Calculated properties

When Ni6Ga8Al (10-11) [R-3] (film thickness 11.1 Å) is calculated with DFT-PBEsol, the work function is 4.62 eV.